monoclinic InGaZnO₄ (space group P2/m), V(Zn)–V(O) complex, Ga and Zn ordered in rows, charge +1, spin 1/2, on the O site with 2 Ga and 2 Zn at a mean 1.99 Å, about C1 symmetry, nucleus: In with 6 O at 2.13 to 2.21 Å, 2.21 Å from the atom with the most spin
functional: HSE06
remark: the isotropic part lacks core polarization
Fermi contact hyperfine parameter a of ¹¹⁵In: -125 MHz
axial component of the ¹¹⁵In hyperfine tensor, (A∥ − a_iso)/2: -1.30 MHz

amorphous 3:1:1 indium-gallium-zinc oxide, O atom (bonded to 3 In; to 3 In and 1 Zn without the defect; 1.83 Å from the defect) at an O vacancy (charge +2; the missing O was bonded to 3 In; nearest metals In at 2.1 Å, In at 2.2 Å, In at 2.3 Å, In at 3.2 Å and In at 3.3 Å)
functional: r²SCAN
remark: not checked against measurements; a learned potential made the glass; without the cell's charged background, about 0.2 eV higher per unit of positive charge; with the core hole its sign may differ
O 1s binding energy shift in the initial-state approximation, relative to the O mean in the pristine film: 0.24 eV
defect-induced initial-state shift in the O 1s binding energy of the same atom: 0.44 eV

cubic Ag (space group Fm3̄m), O interstitial migration, highest saddle point along the three-dimensional migration path, O with 4 Ag in its first coordination shell
functional: r²SCAN
remark: rough, from a coarse k-mesh
defect relaxation volume: 12.7 Å³

β-Ga₂O₃ (space group C2/m) doped with 9.5×10²⁰ cm⁻³ F substituting for 1.67% of the O, periodic array of neutral dopants, site beside 3 Ga (1 of them tetrahedral), at the undoped r2SCAN lattice, site symmetry m
functional: r²SCAN
remark: not checked against measurements; another form is close in energy, and other methods may prefer it
SOC-induced change in EF − E_CBM (undoped host, rigid-band approximation, same electron concentration): 0.000 eV

transition state of the gas-phase abstraction Al(CH3CH(CH3)O)(CH3)2 + OH → Al(CH3CH(CH3)O)(CH2)(CH3) + H2O, on the doublet potential energy surface
functional: ωB97X-D3(BJ)
r(C–H) for the bond being broken: 1.44 angstrom
C–H Mayer BO (bond being broken): 0.43
bond-forming O···H distance: 1.23 angstrom
Mayer bond order (MBO) of the O–H bond being formed: 0.45

stack of MoS2, MoS2 and WS2 (bottom to top) in AbA CaC BcB stacking, stacking notation starts at the bottom, capitals mark anions, common in-plane lattice imposed on the layers
functional: optB86b-vdW
remark: not checked against measurements
interplanar spacing across the van der Waals gap between layers 1 and 2 from the bottom: 3.036 angstrom
interplanar spacing across the van der Waals gap between layers 2 and 3 from the bottom: 3.051 angstrom

single antimony adatom on suspended monolayer GaS without defects, activated state for permeation through the membrane
functional: r²SCAN+rVV10
distance from the sheet's mid-plane: 0.15 angstrom
net Bader charge of Sb: 0.15 e
μ_Sb (Hirshfeld): 0.27 Bohr magnetons
total spin moment of the cell: 1 Bohr magnetons
shortest Sb–S distance d_min: 2.57 angstrom
shortest Sb–Ga distance d_min: 2.61 angstrom

reaction Ti(CH3CH(CH3)O)4(g) + 1/2 [AlI3]2(g) + 7/2 H2(g) → TiAl(s) + 4 CH3CH(CH3)OH(g) + 3 HI(g)
functional: RPBE//rev-vdW-DF2
remark: this method missed its lab check, putting depositions too far uphill
electronic reaction energy ΔEr: 5.79 eV
reaction free energy at 200 °C with each gas at 1 bar: 4.29 eV
reaction free energy at 300 °C with each gas at 1 bar: 3.93 eV
reaction free energy at 400 °C with each gas at 1 bar: 3.60 eV